DFT results

Ba3PSb [Pmmn] by HSE06 => density 4.689 g cm⁻³, mean distance to the closest neighbouring atom 3.282 angstrom, cell parameter a 4.941 angstrom, b-axis length 7.896 angstrom, lattice parameter c 10.25 angstrom, Ba-site bond length averaged over the 3 nearest neighbours 3.297 angstrom
VRuIrSi3 [Pmm2] by r2SCAN => density 7.771 g cm⁻³, mean distance to the closest neighbouring atom 2.445 angstrom, cell parameter a 3.933 angstrom, b-axis length 3.993 angstrom, lattice parameter c 5.831 angstrom, Ir-site bond length averaged over the 8 nearest neighbours 2.471 angstrom